DFT results

## B20 CoSi (P2<sub>1</sub>3, no. 198), Pd<sub>Co</sub>, 1 in every 16 substituted
PBEsol results
calculated gap between filled and empty levels: 0.000 eV

## ε-InSe, As<sub>Se</sub> (site 1 of 2), 6.25% As substitution
PBE+D3(BJ) results
remark: doubtful: the moment doesn't fit the electron count, so bands are partly filled on this k-mesh
calculated gap between filled and empty levels: 0.000 eV

## Ga<sub>6</sub>P<sub>3</sub>As<sub>2</sub>Sb (P3m1, no. 156)
r2SCAN results
calculated gap between filled and empty levels: 0.000 eV

## CuBS2 (I-42d), neutral B-on-Cu antisite, 32-atom cell
PBE results
calculated gap between filled and empty levels: 0.000 eV